First-principles data

r2SCAN on r2SCAN+rVV10 geometries predicts that a surface Si atom (bonded to H and 3 Si; 0.9 Å below the adsorbate-free surface's top heavy atom) beside reacted SOCl2 (split into ClOS (on Si) and Cl (on Si)) on hydrogen-passivated Si(111) surface with one H per outermost Si atom (coverage = 0.87/nm2) (remark: other products may be lower) has a Bader effective charge of silicon in the ground state of 0.50 e and a final-state partial charge on Si from Bader analysis, including the charge of the core hole of -0.85 e.